Computed values

* Ru2CaSrO6 (P4/mmm, tetragonal): DFT-PBE mean density of states in a window of roughly ±0.2 eV centred on EF 0.390 states/eV per atom, spin polarization P close to the Fermi level -14.74 %, maximum site-projected spin moment 1.093 μB
* LaIr3Ge2 (P6/mmm), +3% uniaxial strain along [1-100], other dimensions held: AM05 mean density of states in a window of roughly ±0.2 eV centred on EF 0.331 states/eV per atom, energy difference ΔE with respect to the unstrained lattice 15.18 meV/atom, σ_uniaxial (tensile > 0) 9.002 GPa
* MnHfSi2 (Pmn2_1, orthorhombic): DFT-PBEsol mean density of states in a window of roughly ±0.2 eV centred on EF 0.393 states/eV per atom, spin polarization P close to the Fermi level 51.44 %, maximum site-projected spin moment 1.093 μB
* NbO2, 2D form, uniaxial Δa/a0 = -0.8%, with a the shortest lattice vector: DFT-PBE (remark: doubtful: the cells may differ in a second way, such as a distortion that only some of them made, so their differences needn't come from the stated change) mean density of states in a window of roughly ±0.2 eV centred on EF 0.527 states/eV per atom, energy difference ΔE with respect to the unstrained lattice -4.418 meV/atom, in-plane uniaxial stress (+ tensile, − compressive) -0.065 N/m
* NbRuSr2O6 (P4/mmm, tetragonal): DFT-PBEsol mean density of states in a window of roughly ±0.2 eV centred on EF 0.308 states/eV per atom, spin polarization P close to the Fermi level -19.42 %, maximum site-projected spin moment 0.717 μB
* Ni2SeTe (P-6m2, hexagonal): DFT (LDA) mean density of states in a window of roughly ±0.2 eV centred on EF 0.602 states/eV per atom, average electron speed at the Fermi level 4.455 10⁵ m/s
* NiRuGe2 (P2_1/m, monoclinic): DFT (LDA) mean density of states in a window of roughly ±0.2 eV centred on EF 0.411 states/eV per atom
* NbTiB4 (P6/mmm, hexagonal): DFT-r2SCAN mean density of states in a window of roughly ±0.2 eV centred on EF 0.235 states/eV per atom, modulus of rigidity (Hill average) 249.6 GPa, Hill-averaged Young's modulus 576.4 GPa, single-crystal elastic constant C11 657.8 GPa, single-crystal elastic constant C12 89.49 GPa, single-crystal elastic constant C13 140.1 GPa